Calculated properties

V_O in low-density a-InGaZnO4 (5.24 g/cm³), mean value over samples by HSE06 + transition-state theory with r²SCAN prefactors (remark: a learned potential made the glass; not checked against measurements) => E_a of defect diffusion in charge state +2, 100–400 °C 1.68 eV